- Hf2MnPd [Fm-3m]: r2SCAN N(E_F) with SOC 0.96 per eV per atom
- fluoride garnet Na1.5Li1.5InF6: r2SCAN + SOC hole-band spin splitting 0.00 meV, valence-band spin-splitting coefficient α 0.00 eV Å, conduction band spin-splitting energy 0.00 meV, spin-splitting coefficient α_CB 0.00 eV Å
- Ag2SbSeS2 [Cmc21]: r2SCAN+rVV10 electronic DOS at the Fermi energy 0.40 per eV per atom
- ScHfRh2 [P4/mmm]: r2SCAN V_zz at the Sc nucleus 1.09 ×10²¹ V/m², asymmetry parameter η of the Sc EFG tensor 0.00, magnitude of e²qQ/h at the Sc site 5.80 MHz, highest-frequency Sc NQR line 1.24 MHz, V_zz at the Hf nucleus 0.53 ×10²¹ V/m², asymmetry parameter η of the Hf EFG tensor 0.00